Calculated properties

formula; symmetry; theory; remark; result
Bi1 K1 O3 Rb1; C2/c; r2SCAN; -; calculated E_g 0.0 eV
RuIrZnGa; F-43m; r2SCAN; -; "elastic modulus c11 321 GPa; elastic modulus c12 185 GPa; elastic modulus c44 126 GPa"
Li2MnRuO6; C2; r²SCAN+U shifted to the HSE06 gap; -; "calculated optical absorption onset relative to E_g 0.00 eV; direct absorption onset at α = 10 μm⁻¹ 1.61 eV; α_dir(589 nm) 17 per μm; maximum theoretical PV efficiency for a 0.5-micrometer-thick absorber (direct absorption only) 30.4 %"
Fe4Au; I4/m; r2SCAN; -; "unsigned on-site spin magnetic moment (Fe, w/ SOC) 2.97 Bohr magnetons; total spin magnetic moment with spin-orbit coupling 11.56 μB per formula unit"
B10 Co1 Sr2; Pbam; r2SCAN; -; "elastic modulus c44 122 GPa; elastic modulus c55 124 GPa; elastic modulus c66 186 GPa"
Ba2 Sb2 Y1; Ibam; r²SCAN+rVV10; -; largest on-site spin moment (sphere-integrated) 0.29 Bohr magnetons
Tl4SrBr6; R-3c; r²SCAN+rVV10; -; formation enthalpy -1.3 eV per atom
Au1 B2 Nb4 Sn1; P6̄m2; r2SCAN; -; "optical dielectric constant (real part, 633 nm) 6.0; imaginary dielectric function ε_2(633 nm) 17"
B4 Mo1 V2; Immm; r2SCAN; -; "zz component of the V electric-field-gradient tensor in its principal axis system -0.94 ×10²¹ V/m²; asymmetry parameter of the electric field gradient at V 0.08; magnitude of C_Q(V) 1.19 MHz; highest nuclear quadrupole resonance frequency of vanadium 0.254 MHz; zz component of the Mo electric-field-gradient tensor in its principal axis system 4.60 ×10²¹ V/m²; asymmetry parameter of the electric field gradient at Mo 0.50"
Ca1 Cu1 Sc1 Te3; P2₁/m; r²SCAN+rVV10; -; formation enthalpy -1.2 eV per atom
V1 Zr1; P4/nmm; r2SCAN; With all its spins parallel, the crystal lies 73 meV per spin above this order in r2SCAN, which is far less than in the model. So its spins don't follow the model, and none of these values can be relied on; site-averaged V spin moment (incl. induced contributions) 2.68 Bohr magnetons
C₁₄H₁₂CdN₄O₅S₂; C2/c; r²SCAN+rVV10; -; "hydrostatic pressure coefficient of the energy gap 7.1 meV/GPa; calculated derivative of the band gap with respect to ln V -0.11 eV; bulk modulus B 15.6 GPa"